formula	symmetry	system	theory	remark	result
BaCo2Si	P63/mmc	-1.2% biaxial strain in the (0001) plane	DFT (PBEsol)	-	magnetic moment 0.32 μB per atom
In6GaBi	P4/mmm	+3% biaxial strain in the (100) plane	BLYP	-	density of states within about 0.2 eV of the Fermi energy 0.527 states/eV per atom; average in-plane normal stress (+ tensile, − compressive) 0.203 GPa
Y2MnS4	Fd-3m	+1% uniaxial strain along [001]	DFT (PBEsol)	-	magnetic moment 0.71 μB per atom
ScHfRuIn	P4mm	-	PET-MAD-S 1.6 (machine-learned potential)	doubtful: it relaxed to a cell whose proportions differ from the given one's by over 8%; without LO-TO splitting	maximum zone-center phonon frequency (no LO-TO splitting) 251 cm⁻¹
VCuAl	P4/nmm	-0.5% biaxial strain in the (100) plane	PET-OMAD-S (machine-learned potential)	-	strain-induced change in total energy 0.285 meV/atom; average in-plane normal stress (+ tensile, − compressive) -0.665 GPa
Cl	Cmce	at 6 GPa	PET-OMAD-S+D3(BJ) (machine-learned potential)	-	softest optical mode frequency at q = 0 (negative if unstable) 47.39 cm⁻¹
TaAgCu4	F-43m	on the lattice of TaRhCu4	DFT (r2SCAN)	-	Hill-averaged Poisson ratio 0.305; longitudinal wave velocity of the polycrystalline aggregate 5.493 km s⁻¹; polycrystalline shear wave velocity 2.909 km s⁻¹; Θ_D (elastic) 416.3 K
Ca3In3Si2TaO14	P321	-	DFT (r2SCAN)	-	m_e* 0.52 m_e